Q: What does r²SCAN give for Zn grain boundary diffusion along the Σ9 (221)[1-10] symmetric tilt boundary in fcc Rh (remark: this method missed its lab check)?
A: The segregation energy relative to the most stable site in bulk Rh (negative = favourable) is -0.10 eV.